Calculated properties

r²SCAN predicts that O$_{\mathrm{i}}$-C$_{\mathrm{i}}$ in 4H-SiC (4H polytype, charge -1, Cs symmetry, local vibrational mode: the highest of 5 found about its light atoms, mainly a stretch of C-C) has a ¹²C→¹³C isotope shift of the harmonic frequency for the defect's C atom of -17.3 cm-1 and a Δω$_{harm}$ (¹²C→¹³C, one C at 1.41 Å from defect C) of -34.8 cm-1.